DFT results

interstitial O near the interface of amorphous HfO2 on amorphous InGaZn4O7, 1.9 Å into the amorphous HfO2 from interface 1, bonded to 2 Hf + 1 O at charge +2, bonded to 4 Hf at charge -2; HISS (remark: one site in one model; not converged with the cell's size; the same calculation in HSE06 missed its lab check); +2/+1 trap level above the valence band edge of amorphous InGaZn₄O₇: 1.31 eV